Q: What does optB88-vdW on rev-vdW-DF2 geometries give for an ordered monolayer of the thiol C10H5F17S (R-SH → RS* + ½ H2, R = 1H,1H,2H,2H-perfluorodecyl) on bare Cu(110) (3.72 molecules per nm², 2 per cell) (remark: this kind of calculation missed its lab check; without the metal adatoms that real thiolates bind; such changes were mostly too negative; noisy by about 0.05 eV; a thicker slab binds a little more weakly)?
A: The work function change upon coating is 0.84 eV.

Q: What does optB88-vdW on rev-vdW-DF2 geometries give for an ordered monolayer of the carboxylic acid C7H6O2 (R-COOH → RCOO* + ½ H2, R = phenyl) on bare Nb(110) (3.72 molecules per nm², 2 per cell) (remark: this kind of calculation missed its lab check; such changes were mostly too negative; noisy by about 0.05 eV; a carboxylate has bent over, and binds through its carbon too)?
A: The work function change upon coating is -1.08 eV.

Q: What does r2SCAN+rVV10 on rev-vdW-DF2 geometries give for an ordered monolayer of the thiol C11H24S (R-SH → RS* + ½ H2, R = undecyl) on clean Ni(111) (molecular coverage 3.85 nm⁻², 1 per periodic cell) (remark: this kind of calculation missed its lab check; such changes were mostly too negative)?
A: The work function change upon coating is -1.81 eV.

Task: estimate the BEEF-vdW on rev-vdW-DF2 geometries result for an ordered monolayer of the alkyne C10H18 (R-C≡CH → RCC* + ½ H2, R = octyl) on clean Pt(111) (molecular coverage 5 nm⁻², 1 per periodic cell) (remark: this kind of calculation missed its lab check; such changes were mostly too negative).
Answer: work function change upon coating -2.15 eV

Task: estimate the rev-vdW-DF2 result for an ordered monolayer of the carboxylic acid C9H18O2 (R-COOH → RCOO* + ½ H2, R = octyl) on clean TiC(100) surface (molecular coverage 3.57 nm⁻², 1 per periodic cell) (remark: this kind of calculation missed its lab check; such changes were mostly too negative).
Answer: work function change upon coating -0.40 eV

Q: What does BEEF-vdW on rev-vdW-DF2 geometries give for an ordered monolayer of the thiol C6H6S (R-SH → RS* + ½ H2, R = phenyl) on bare WC(0001), ending in W (molecular coverage 3.42 nm⁻², 1 per periodic cell) (remark: this kind of calculation missed its lab check; such changes were mostly too negative; a ring has leant over, and binds through its carbons)?
A: The work function change upon coating is -1.85 eV.

Task: estimate the BEEF-vdW on rev-vdW-DF2 geometries result for an ordered monolayer of the carboxylic acid C12H22O2 (R-COOH → RCOO* + ½ H2, R = undec-10-enyl) on clean Ta(110) (molecular coverage 3.72 nm⁻², 2 per periodic cell) (remark: this kind of calculation missed its lab check; such changes were mostly too negative; a carboxylate has bent over, and binds through its carbon too).
Answer: work function change upon coating -1.02 eV

Q: What does r2SCAN+rVV10 on rev-vdW-DF2 geometries give for an ordered monolayer of the aminosilane C10H16F9NSi (O-H* + R-SiMe2(NMe2) → O-SiMe2R* + HNMe2, R = 1H,1H,2H,2H-perfluorohexyl) on β-Si3N4(0001) substrate with 6.0 OH sites/nm² and 6.0 NH sites/nm² (molecular coverage 2 nm⁻², 1 per periodic cell) (remark: this kind of calculation missed its lab check; such changes were mostly too negative)?
A: The work function change upon coating (vacuum level shift, no band bending) is -0.38 eV.

Q: What does r2SCAN+rVV10 on rev-vdW-DF2 geometries give for an ordered monolayer of the carboxylic acid C12H25NO2 (R-COOH → RCOO* + ½ H2, R = 11-aminoundecyl) on clean RuAl(110) surface (molecular coverage 3.19 nm⁻², 2 per periodic cell) (remark: this kind of calculation missed its lab check; r2SCAN+rVV10's magnetism here may be an artefact; such changes were mostly too negative)?
A: The work function change upon coating is -1.88 eV.

Q: What does rev-vdW-DF2 give for an ordered monolayer of the carboxylic acid C7HF5O2 (R-COOH → RCOO* + H*, R = pentafluorophenyl, H* on a surface anion) on bare GaN(10-10) (3.04 molecules per nm², 1 per cell) (remark: this kind of calculation missed its lab check; such changes were mostly too negative)?
A: The work function change upon coating (vacuum level shift, no band bending) is -0.37 eV.

Task: estimate the optB88-vdW on rev-vdW-DF2 geometries result for an ordered monolayer of the carboxylic acid C11H5F17O2 (R-COOH → RCOO* + ½ H2, R = 1H,1H,2H,2H-perfluorodecyl) on clean Ir(111) (molecular coverage 2.62 nm⁻², 1 per periodic cell) (remark: this kind of calculation missed its lab check; such changes were mostly too negative; noisy by about 0.05 eV).
Answer: work function change upon coating -0.98 eV

Q: What does BEEF-vdW on rev-vdW-DF2 geometries give for an ordered monolayer of the carboxylic acid C12H24O2 (R-COOH → RCOO* + H*, R = undecyl, H* on a surface anion) on wurtzite ZnO, clean (10-10) surface (molecular coverage 3.98 nm⁻², 2 per periodic cell) (remark: this kind of calculation missed its lab check; such changes were mostly too negative)?
A: The work function change upon coating (vacuum level shift, no band bending) is -0.54 eV.

Task: estimate the r2SCAN+rVV10 on rev-vdW-DF2 geometries result for an ordered monolayer of the carboxylic acid C3H6O2 (R-COOH → RCOO* + H*, R = ethyl, H* on a surface anion) on adsorbate-free rutile-type TiO2(110) (molecular coverage 3.49 nm⁻², 2 per periodic cell) (remark: this kind of calculation missed its lab check; sensitive to the slab's thickness; such changes were mostly too negative; protons moved, so the layer isn't quite the equation's product).
Answer: work function change upon coating (vacuum level shift, no band bending) -1.94 eV

Q: What does BEEF-vdW on rev-vdW-DF2 geometries give for an ordered monolayer of the alkene C8H3F5 (Ge-H* + R-CH=CH2 → Ge-CH2CH2R*, R = pentafluorophenyl) on H/Ge(100)-(2×1) (1 H on each dimer atom) (molecular coverage 3.13 nm⁻², 2 per periodic cell) (remark: this kind of calculation missed its lab check; such changes were mostly too negative)?
A: The work function change upon coating (vacuum level shift, no band bending) is 0.60 eV.

Task: estimate the BEEF-vdW on rev-vdW-DF2 geometries result for an ordered monolayer of the carboxylic acid C7H5F9O2 (R-COOH → RCOO* + ½ H2, R = 1H,1H,2H,2H-perfluorohexyl) on bare Mo(110) (2.86 molecules per nm², 1 per cell) (remark: this kind of calculation missed its lab check; such changes were mostly too negative; a carboxylate has bent over, and binds through its carbon too).
Answer: work function change upon coating 0.81 eV

Q: What does optB88-vdW on rev-vdW-DF2 geometries give for an ordered monolayer of the sulfonic acid C10H5F17O3S (R-SO3H → RSO3* + H*, R = 1H,1H,2H,2H-perfluorodecyl, H* on a surface anion) on bare α-Al2O3(1-102) (2.05 molecules per nm², 1 per cell) (remark: this kind of calculation missed its lab check; such changes were mostly too negative)?
A: The work function change upon coating (vacuum level shift, no band bending) is 0.06 eV.

Q: What does r2SCAN+rVV10 on rev-vdW-DF2 geometries give for an ordered monolayer of the thiol C11H24OS (R-SH → RS* + ½ H2, R = 11-hydroxyundecyl) on clean Al(111) (molecular coverage 4.15 nm⁻², 2 per periodic cell) (remark: this kind of calculation missed its lab check; such changes were mostly too negative; a thicker slab binds a little more weakly)?
A: The work function change upon coating is -1.08 eV.

Q: What does r2SCAN+rVV10 on rev-vdW-DF2 geometries give for an ordered monolayer of the amine C12H27N (R-NH2 → RNH2*, R = dodecyl) on bare ZrN(100) (4.77 molecules per nm², 1 per cell) (remark: this kind of calculation missed its lab check; such changes were mostly too negative)?
A: The work function change upon coating is -1.38 eV.

Q: What does BEEF-vdW on rev-vdW-DF2 geometries give for an ordered monolayer of the carboxylic acid C7H6O2 (R-COOH → RCOO* + ½ H2, R = phenyl) on clean Ag(111) (molecular coverage 4.63 nm⁻², 2 per periodic cell) (remark: this kind of calculation missed its lab check; such changes were mostly too negative)?
A: The work function change upon coating is -0.57 eV.

Q: What does rev-vdW-DF2 give for an ordered monolayer of the amine C8H19N (R-NH2 → RNH2*, R = octyl) on clean RuO2(110) surface (molecular coverage 5.1 nm⁻², 2 per periodic cell) (remark: this kind of calculation missed its lab check; r2SCAN+rVV10's magnetism here may be an artefact; such changes were mostly too negative; without spin, though the layer may be magnetic)?
A: The work function change upon coating is -2.83 eV.

Task: estimate the BEEF-vdW on rev-vdW-DF2 geometries result for an ordered monolayer of the carboxylic acid C13H26O2 (R-COOH → RCOO* + ½ H2, R = dodecyl) on bare CoSi2(111), ending in a Si-Co-Si trilayer (molecular coverage 5.47 nm⁻², 2 per periodic cell) (remark: this kind of calculation missed its lab check; such changes were mostly too negative; includes a rearrangement of the surface).
Answer: work function change upon coating -1.88 eV

Q: What does r2SCAN+rVV10 on rev-vdW-DF2 geometries give for an ordered monolayer of the sulfonic acid C18H38O3S (R-SO3H → RSO3* + H*, R = octadecyl, H* on a surface anion) on adsorbate-free rutile-type GeO2(110) (molecular coverage 3.74 nm⁻², 2 per periodic cell) (remark: this kind of calculation missed its lab check; sensitive to the slab's thickness; such changes were mostly too negative)?
A: The work function change upon coating (vacuum level shift, no band bending) is -1.26 eV.

Task: estimate the r2SCAN+rVV10 on rev-vdW-DF2 geometries result for an ordered monolayer of the phosphonic acid C8H19O3P (R-PO(OH)2 → RPO3H* + ½ H2, R = octyl) on bare Rh(111) (4.6 molecules per nm², 2 per cell) (remark: this kind of calculation missed its lab check; such changes were mostly too negative).
Answer: work function change upon coating -1.48 eV

Task: estimate the BEEF-vdW on rev-vdW-DF2 geometries result for an ordered monolayer of the carboxylic acid C12H25NO2 (R-COOH → RCOO* + ½ H2, R = 11-aminoundecyl) on clean TiN(100) surface (molecular coverage 4.48 nm⁻², 2 per periodic cell) (remark: this kind of calculation missed its lab check; such changes were mostly too negative).
Answer: work function change upon coating -0.56 eV